DFT results

HSE06 on r2SCAN geometries predicts that a Zn atom (bonded to 4 O; 2.17 Å from the defect) at an O vacancy (charge +2; the missing O was bonded to 1 In, 1 Ga and 1 Zn; nearest metals Zn at 2.2 Å, Ga at 2.5 Å, In at 2.7 Å, Ga at 3.2 Å and In at 3.4 Å) in a-InGaZnO4 (cooling rate 3 K/ps) (remark: such values missed their lab check; a learned potential made the glass) has a ⁶⁷Zn quadrupole coupling C_Q (eQV_zz/h) of 42.2 MHz.
LAK on r2SCAN geometries gives a Zn atom (bonded to 4 O; 3.23 Å from the defect) at interstitial H (charge -1; as H on metal; nearest metals Zn at 1.6 Å, In at 2.1 Å, Zn at 2.6 Å, Zn at 3.2 Å and Zn at 3.2 Å) in amorphous In-Zn-O with In:Zn = 1:5 (remark: such values missed their lab check; a learned potential made the glass; usually not the lowest form at this charge) a ⁶⁷Zn quadrupole coupling C_Q (eQV_zz/h) of 22.0 MHz.